## cubic ordered Ga₀.₂₅Al₀.₇₅P in P4̄3m, #215
r²SCAN results
(∂Eg/∂T)_V at 300 K: -0.33 meV/K
zero-point vibrational correction to the bandgap without lattice expansion: -93 meV
explicit electron-phonon contribution to the Eg shift at 300 K (zero-point plus thermal): -153 meV

## gamma-Li₂BeSiO₄
HSE results
ion-clamped dielectric constant: 2.59
n: 1.61
birefringence δ: 0.020
reflectance in the transparent region below the gap: 0.055
electronic polarizability αe: 5.95 Å³ per formula unit
lab value: Li2BeSiO4 (Pc): refractive index 1.633 (at 589 nm, greatest principal value)

## rhombohedral ReBr₃ in R3̄m, #166
r2SCAN+rVV10 and r2SCAN results
Raman shift of the strongest line: 119 cm-1
% of total integrated Raman intensity in the dominant peak: 21
Raman scattering efficiency of the most intense mode: 960 ×10⁻⁹ per cm per sr
combined scattering efficiency of all Raman-active modes: 4600 ×10⁻⁹ per cm per sr
average electronic dielectric constant: 4.97

## orthorhombic CuMgO₂ in Cmme, #67
r²SCAN results
cv at 298 K: 0.658 J g⁻¹ K⁻¹

## orthorhombic SrCaNi₂In₄ in Amm2, #38
r²SCAN results
Eliashberg coupling constant λ: 0.29
percentage of the electron-phonon coupling constant λ from the three lowest branches: 29 %
superconducting Tc: 0.00 K
Tc^aniso: 0.00 K
γ (with electron-phonon mass enhancement): 11 mJ/(K² mol of formula units)
N_↑(EF) + N_↓(EF): 0.44 per eV per atom

## Ba3AlS4Br in Pnma, at 300 K
r2SCAN+rVV10 results
median free path of the heat carriers: 19 nm
median heat-carrier speed: 2.1 km/s
median τ of heat-carrying phonons: 8.3 ps

## orthorhombic K₂LiTiAs₂ in Ibam, #72
r2SCAN+rVV10 results
cv at 298 K: 0.494 J g⁻¹ K⁻¹

## hexagonal WAl₅ in P6₃22, #182, XPS Al 2p signal, reference: aluminium, in space group 225
r²SCAN results
XPS binding energy referenced to EF: 72.59 eV
core-level shift: -0.11 eV
initial-state component of the XPS chemical shift: -0.37 eV
screening contribution to ΔEB: 0.26 eV

## tetragonal Mg₆MnVO₈ in P4/mmm, #123, at 300 kelvin
r2SCAN+U results
phonon thermal conductivity (κph): 27 W/m·K
lattice thermal conductivity without isotope scattering: 28 W/m·K
κph with boundary scattering for 100 nm grains: 13 W/m·K
thermal diffusivity due to phonons: 8.1 mm²/s
CV: 3.28 MJ/(m³ K)
mode-heat-capacity-weighted average anharmonic linewidth as a percentage of frequency: 1.0

## half-Heusler LiZnAs in F4̄3m, #216
HSE06 + spin-orbit coupling results
S (undoped, τ ∝ 1/DOS, 900 K): -467 μV K⁻¹

## tetragonal Cu₂WTe₄ in I4̄2m, #121, hole carriers
r2SCAN + spin-orbit coupling results
remark: The undoped crystal's own electrons and holes change the coefficient by 10 μV/K or more up to 10¹⁸ per cm³ at 600 K and up to 10¹⁹ at 900 K, and the second set's often at heavier doping and lower temperature too. Those values hang on the gap, and on giving electrons and holes the same relaxation time. r2SCAN usually makes a gap too narrow. HSE06 gives these bands a gap of 0.95 eV
Seebeck coefficient (1e+18 cm⁻³ doping, 600 K): 559 μV K⁻¹
Seebeck coefficient (1e+19 cm⁻³ doping, 600 K): 396 μV K⁻¹
Seebeck coefficient (1e+20 cm⁻³ doping, 600 K): 210 μV K⁻¹
Seebeck coefficient (1e+21 cm⁻³ doping, 600 K): 78 μV K⁻¹

## tetragonal SiTe₂ in I4̄2d, #122, at 600 kelvin
r2SCAN+rVV10 results
50% thermal conductivity accumulation frequency: 35 cm-1
90% thermal conductivity accumulation frequency: 104 cm-1

## orthorhombic Ti₃ZnO in Cmcm, #63
r²SCAN results
ωp: 3.4 eV
Fermi velocity vF (rms): 0.31 ×10⁶ m/s
N_↑(EF) + N_↓(EF): 0.60 per eV per atom
Eliashberg coupling constant λ: 0.41
transport EPC parameter: 0.47
phonon energy at 50% of the integrated transport EPC strength λtr: 26 meV

## orthorhombic Ba₂YInO₅ in Cmc2₁, #36
r²SCAN results
cv at 298 K: 0.346 J g⁻¹ K⁻¹

## Li2ZrTeO6 in R3, electrons
r2SCAN + spin-orbit coupling results
Seebeck coefficient (1e+18 cm⁻³ doping, 900 K): -707 μV K⁻¹
Seebeck coefficient (1e+19 cm⁻³ doping, 900 K): -509 μV K⁻¹
Seebeck coefficient (1e+20 cm⁻³ doping, 900 K): -313 μV K⁻¹
Seebeck coefficient (1e+21 cm⁻³ doping, 900 K): -136 μV K⁻¹

## ZnIn2Te4 in P-42m, holes
r2SCAN + spin-orbit coupling results
remark: The undoped crystal's own electrons and holes change the coefficient by 10 μV/K or more up to 10¹⁸ per cm³ at 900 K, and the second set's often at heavier doping and lower temperature too. Those values hang on the gap, and on giving electrons and holes the same relaxation time. r2SCAN usually makes a gap too narrow. HSE06 gives these bands a gap of 1.23 eV
Seebeck coefficient (1e+18 cm⁻³ doping, 300 K): 376 μV K⁻¹
Seebeck coefficient (1e+19 cm⁻³ doping, 300 K): 205 μV K⁻¹
Seebeck coefficient (1e+20 cm⁻³ doping, 300 K): 111 μV K⁻¹
Seebeck coefficient (1e+21 cm⁻³ doping, 300 K): 41 μV K⁻¹

## tetragonal ordered CdTe₀.₅S₀.₅ in P4̄m2, #115
r2SCAN + spin-orbit coupling results
remark: The undoped crystal's own electrons and holes change the coefficient by 10 μV/K or more up to 10¹⁸ per cm³ at 900 K, and the second set's often at heavier doping and lower temperature too. Those values hang on the gap, and on giving electrons and holes the same relaxation time. r2SCAN usually makes a gap too narrow. HSE06 gives these bands a gap of 1.15 eV
thermopower S (undoped, a direction, 600 K): -384 μV K⁻¹
thermopower S (undoped, a direction, 900 K): -259 μV K⁻¹
undoped c-axis Seebeck coefficient at 600 K: -566 μV K⁻¹
undoped c-axis Seebeck coefficient at 900 K: -396 μV K⁻¹

## trigonal WSeS in P3̄m1, #164
HSE06 + spin-orbit coupling results
thermopower S (undoped, T = 900 K): -164 μV K⁻¹

## monoclinic C₆H₂NF₅ in Cc, #9
r2SCAN+rVV10 results
vibrational free energy at 50 K: 151 meV/atom
vibrational free energy at 100 K: 149 meV/atom
vibrational free energy at 200 K: 141 meV/atom
vibrational free energy at 298 K: 129 meV/atom
vibrational free energy at 600 K: 64 meV/atom
vibrational free energy at 1000 K: -65 meV/atom

## monoclinic ordered Mg₀.₅Zn₀.₅Se in Cm, #8
r2SCAN+rVV10 results
average on-site IFC (Mg): 104 N/m
average on-site IFC (Zn): 97 N/m
average on-site IFC (Se): 128 N/m

## hexagonal Ba₃Nb₆Si₄O₂₆ in P6̄2m, #189
r²SCAN results
n (E ⊥ c): 1.987
refractive index for light polarized along the c axis: 2.186

## orthorhombic Hg₅O₄Br₂ in Ibam, #72
r²SCAN results
maximum polar LO phonon wavenumber: 607 cm-1

## Cu3Au-type Pt₃Zn
r²SCAN results
Raman scattering efficiency of the most intense mode: 0 ×10⁻⁹ per cm per sr
combined scattering efficiency of all Raman-active modes: 0 ×10⁻⁹ per cm per sr

## trigonal Ti₂V₄O₉ in P3̄c1, #165
r2SCAN+U and HSE06 results
ion-clamped dielectric constant: 9.17
ionic permittivity: 13.3
n: 3.03
birefringence δ: 1.115
reflectance in the transparent region below the gap: 0.254
electronic polarizability αe: 27.0 Å³ per formula unit